{"compound": "β-silicon nitride", "space_group": "P6₃/m", "system": "P_{N}, 6h N site, charge +1, 1 unpaired electron, no free-carrier scattering, 1e20 defects/cm³, averaged over directions", "method": "HSE06 (partly with r2SCAN force constants) + T-matrix and Boltzmann transport", "remark": "the same calculation in r2SCAN missed its lab check on dopants that give free carriers; the defect's scattering is probably a little low; leaves out scattering by the defect's spin or reorientation; this method makes the pure crystal's conductivity far too high", "Δ(1/κ) at 300 K [m K/kW]": 8.3}